Computed values

At the r2SCAN+rVV10 shifted to the HSE06 gap level, monoclinic C6H10Cu2N20 (space group #14) shows a calculated energy difference ΔE (absorption onset minus band gap) of 0.00 eV, a photon energy hν at the 10 per micron onset of direct absorption of 2.98 eV, a linear absorption coefficient (direct transitions, 589 nm) of 0.00 per μm and a photovoltaic efficiency limit of a 0.5 μm film from direct optical transitions of 9.4 %.